According to DFT (r2SCAN), zinc tungsten oxide (ZnWO4) (P2/c, #13) (remark: doubtful: it includes the strain energy of another functional's geometry) has a formation energy per atom of -2.14 eV atom⁻¹. As measured, it has a formation enthalpy of -293 kcal/mol (298 K).

According to DFT (r2SCAN), MoN3W2 (I4/mmm, #139) has a formation energy per atom of -0.13 eV atom⁻¹.

According to DFT-PBE, Zn4Se3Te (P3m1) (remark: doubtful: it includes the strain energy of another functional's geometry) has a formation energy per atom of -0.60 eV atom⁻¹.

At the DFT-PBEsol level, CaO6SnZr2 (P4/mmm, #123) shows a formation energy per atom of -2.83 eV atom⁻¹.

At the PW91 level, CdS2Sn (P4/mmm, #123) shows a formation energy per atom of -0.61 eV atom⁻¹.

At the MACE-MPA-0 (machine-learned potential) level, Ba3CaN2O (P4/mmm, #123) shows a formation energy per atom of -1.00 eV atom⁻¹.

At the DFT (r2SCAN) level, Mn3O8W (C2/m, #12) (remark: doubtful: it includes the strain energy of another functional's geometry) shows a formation energy per atom of -2.14 eV atom⁻¹.

At the MACE-MPA-0 (machine-learned potential) level, BCaGeN (P4/nmm, #129) shows a formation energy per atom of -0.57 eV atom⁻¹.

At the DFT (LDA) level, AsClGa2 (Pmn2_1, #31) shows a formation energy per atom of -0.56 eV atom⁻¹.

At the DFT (r2SCAN) level, Li2YInO4 (I-4m2) shows a formation energy per atom of -2.53 eV atom⁻¹.

According to DFT (LDA), IrSi2Ta (Pmc2_1, #26) has a formation energy per atom of -0.36 eV atom⁻¹.

At the rev-vdW-DF2 level, Re4STe7 (Cm) (remark: doubtful) shows a formation energy per atom of 0.03 eV atom⁻¹.